{"compound": "Co1 Ni3 Pd4(11-20) slab", "space_group": "P3m1", "system": "5.3 Å slab", "method": "PBEsol", "density of states within about 0.2 eV of the Fermi level [states/eV per atom]": 1.651, "spin polarisation near the Fermi level [%]": -53.74, "largest spin moment on one atom [μB]": 2.027}
{"compound": "Al1 Ti2 W1(110) slab", "space_group": "P4/mmm", "system": "4.6 Å slab", "method": "r2SCAN", "density of states within about 0.2 eV of the Fermi level [states/eV per atom]": 1.103}
{"compound": "Al1 Ba1 Ga3", "space_group": "I4mm", "method": "PBEsol", "density of states within about 0.2 eV of the Fermi level [states/eV per atom]": 0.288, "shear modulus (Hill average) [GPa]": 34.17, "Young's modulus (Hill average) [GPa]": 84.71, "elastic constant C11 [GPa]": 82.82, "elastic constant C12 [GPa]": 34.14, "elastic constant C13 [GPa]": 40.59}
{"compound": "NbNi2", "space_group": "I4/mmm", "system": "(001) surface, 3.9 Å film", "method": "HSEsol", "density of states within about 0.2 eV of the Fermi level [states/eV per atom]": 0.892}
{"compound": "perovskite CaNbO3(001) slab", "system": "8.2 Å slab", "method": "r²SCAN+D3(BJ)", "density of states within about 0.2 eV of the Fermi level [states/eV per atom]": 0.355}
{"compound": "Cu4 Ga1 Pt1", "space_group": "P-3m1", "method": "AM05", "density of states within about 0.2 eV of the Fermi level [states/eV per atom]": 0.330}
{"compound": "Y3Zn2Si4", "space_group": "C2/m", "system": "(110) surface, 11.3 Å film", "method": "r2SCAN", "density of states within about 0.2 eV of the Fermi level [states/eV per atom]": 0.394}
{"compound": "Au1 In1 Pd4(100) slab", "space_group": "C2/m", "system": "16.8 Å slab", "method": "r²SCAN+SOC", "remark": "doubtful", "density of states within about 0.2 eV of the Fermi level [states/eV per atom]": 0.455}
{"compound": "Ir2 Mg6 Rh1", "space_group": "P-3m1", "method": "vdW-DF2", "density of states within about 0.2 eV of the Fermi level [states/eV per atom]": 0.322}
{"compound": "Co1 Pt2 Zr1", "space_group": "I4/mmm", "method": "r²SCAN+rVV10", "density of states within about 0.2 eV of the Fermi level [states/eV per atom]": 0.398, "mean Fermi velocity [10⁵ m/s]": 5.001, "spin polarisation near the Fermi level [%]": -9.72, "largest spin moment on one atom [μB]": 1.865}
{"compound": "Mo1 Si4 Ti1(001) slab", "space_group": "C2/m", "system": "21.2 Å slab", "method": "OFR2", "density of states within about 0.2 eV of the Fermi level [states/eV per atom]": 0.504}
{"compound": "Mo1 Pd4(10-11) slab", "space_group": "R-3m", "system": "4.7 Å slab", "method": "r2SCAN", "remark": "doubtful", "density of states within about 0.2 eV of the Fermi level [states/eV per atom]": 1.193}
{"compound": "LuZnSn2", "system": "(100) film, about 8 Å thick, with Sc for the outermost Lu", "method": "SG4", "density of states within about 0.2 eV of the Fermi level [states/eV per atom]": 0.658}
{"compound": "Au1 In3", "system": "(100) surface slab, thickness ≈ 10 Å, Ag substituted for the outermost In", "method": "HSE06", "remark": "doubtful: the cells may differ in a second way, such as a distortion that only some of them made, so their differences needn't come from the stated change", "density of states within about 0.2 eV of the Fermi level [states/eV per atom]": 0.414}
{"compound": "TaPt2S2Se4", "space_group": "Cm", "method": "v2-sregTM", "density of states within about 0.2 eV of the Fermi level [states/eV per atom]": 0.448}
{"compound": "C1 Nb1 V1(010) slab", "space_group": "C2/m", "system": "6.0 Å slab", "method": "HISS", "density of states within about 0.2 eV of the Fermi level [states/eV per atom]": 0.460}
{"compound": "Ta2Nb2Mn", "space_group": "I4/mmm", "system": "(101) surface, 12.4 Å film", "method": "r2SCAN", "density of states within about 0.2 eV of the Fermi level [states/eV per atom]": 0.860}
{"compound": "MgPtAs", "space_group": "F-43m", "system": "(110) surface, 12.8 Å film", "method": "r²SCAN+SOC", "density of states within about 0.2 eV of the Fermi level [states/eV per atom]": 0.416}
{"compound": "Cu2NiO3", "space_group": "Pmmn", "system": "(010) surface, 4.7 Å film", "method": "LDA", "remark": "not the ground state", "density of states within about 0.2 eV of the Fermi level [states/eV per atom]": 0.886, "spin polarisation near the Fermi level [%]": 6.34}
{"compound": "Rh4Ni3Ge", "space_group": "I4/mmm", "system": "(100) surface, 3.8 Å film", "method": "HSE06", "density of states within about 0.2 eV of the Fermi level [states/eV per atom]": 0.312, "spin polarisation near the Fermi level [%]": -36.29, "largest spin moment on one atom [μB]": 1.421}
{"compound": "Mn3N", "system": "(11-20) film, about 8 Å thick, with Re for the outermost Mn", "method": "PBEsol", "density of states within about 0.2 eV of the Fermi level [states/eV per atom]": 0.927}
{"compound": "B4 Zr3", "space_group": "Immm", "method": "HSEsol", "density of states within about 0.2 eV of the Fermi level [states/eV per atom]": 0.330}
{"compound": "Co2 Ge4 Hf3(010) slab", "space_group": "C2/m", "system": "6.0 Å slab", "method": "PBEsol", "density of states within about 0.2 eV of the Fermi level [states/eV per atom]": 0.790, "spin polarisation near the Fermi level [%]": -17.08, "largest spin moment on one atom [μB]": 0.654}
{"compound": "Ge1 Mg1 Mn1(100) slab", "space_group": "P4/nmm", "system": "5.7 Å slab", "method": "PBEsol", "density of states within about 0.2 eV of the Fermi level [states/eV per atom]": 0.685, "spin polarisation near the Fermi level [%]": -9.57, "largest spin moment on one atom [μB]": 2.746}